Computed values

- ZrMn3 (R-3m): r²SCAN total magnetic moment per atom 0.00 μ_B/atom
- GdNp2O2Se3 (I4/mmm): r²SCAN total magnetic moment per atom 0.00 μ_B/atom
- monoclinic Y₈RuPd₂ (C2/m): r²SCAN total magnetic moment per atom 0.05 μ_B/atom
- orthorhombic CrCo₂Os (Cmcm): r²SCAN total magnetic moment per atom 0.21 μ_B/atom